First-principles data

When gaseous RhCl(CO)2 (partial pressure 10 Pa in 100 Pa of N2) is calculated with ωB97M-V//PBE0-D3(BJ) (remark: not checked against measurements), the log₁₀ of the equilibrium monomer fraction on a formula-unit basis at 100 °C is -10.3, the log₁₀ of the equilibrium monomer fraction on a formula-unit basis at 200 °C is -6.6, the log₁₀ of the equilibrium monomer fraction on a formula-unit basis at 300 °C is -4.2 and the log₁₀ of the equilibrium monomer fraction on a formula-unit basis at 400 °C is -2.5.